compound	case	functional	result
aqueous [Ce(SO4)2(OH)(H2O)3]⁻	dodecahedral, singlet, ligand bound by 4 sulfuryl O; ligand, in any protonation state: sulfate	B3LYP-D4/C-PCM with 12 explicit outer waters	mean bond length from Ce to the ligand's sulfuryl O 2.461 Å; average Ce–OH bond length 2.091 Å; average cerium–water bond length 2.465 Å; number of hydrogen bonds donated to outer-sphere water molecules 7; number of hydrogen bonds accepted from outer-sphere water molecules 9
aqueous species Ce(SO4)(H2O)7⁺	dodecahedral, doublet, ligand bound by 1 sulfuryl O; ligand, in any protonation state: sulfate	B3LYP-D4/C-PCM with 12 explicit outer waters	mean bond length from Ce to the ligand's sulfuryl O 2.518 Å; average cerium–water bond length 2.579 Å; number of hydrogen bonds donated to outer-sphere water molecules 12; number of hydrogen bonds accepted from outer-sphere water molecules 8